When fluorite-type Sn2Pt (Fm-3m) is calculated with optB86b-vdW, the electronic DOS in a window of about ±0.2 eV centered on the Fermi energy is 0.362 states/eV per atom and the avg. Fermi velocity vF is 8.827 10⁵ m/s.
We ran HSE06 on rhombohedral HfTaC2 (R3m) and found that its average volume per atom is 12.0 Å^3/atom.
We ran r2SCAN on orthorhombic Al4V4Nb3Ta (Pmm2) ((001) in-plane biaxial strain of +0.5%) and found that its electronic DOS in a window of about ±0.4 eV centered on the Fermi energy is 0.816 states/eV per atom, its E_strain is 0.757 meV per atom and its average in-plane stress (σxx + σyy)/2 (tensile > 0) is 1.543 GPa.
When tetragonal NiMoZrHf (P4mm) is calculated with vdW-DF2, the electronic DOS in a window of about ±0.2 eV centered on the Fermi energy is 0.855 states/eV per atom and the avg. Fermi velocity vF is 3.324 10⁵ m/s.
We ran HSE06+BSE on trigonal Mg2SeI2 (P-3m1) and found that its 589 nm refractive index with excitonic contributions included is 2.439.
When NbAuAl (I4mm) is calculated with PBEsol, the average volume per atom is 16.3 Å^3/atom.
When tetragonal GaTa3 (P4/mmm) is calculated with PBEsol (remark: doubtful), the avg. Fermi velocity vF is 4.188 10⁵ m/s.
When orthorhombic PdO2F (C222_1) is calculated with PET-OMat-S (machine-learned potential), the bulk modulus is 40 GPa.
We ran r2SCAN on rhombohedral Cd3ZnTe4 (R3m) and found that its lowest zone-center optical phonon frequency (negative if imaginary) is 24.73 cm⁻¹.
When Ge3Si5 (R3m) is calculated with GFN1-xTB (tight binding) (remark: without LO-TO splitting), the highest-frequency Γ mode without LO–TO splitting is 441 cm⁻¹.
We ran rVV10+SOC on trigonal CrSeTe (P3m1) and found that its net spin moment is 0.80 Bohr magnetons per atom.
When rhombohedral Al3NiTa2 (R-3m) is calculated with MACE-MPA-0 (machine-learned potential), the bulk modulus is 188 GPa.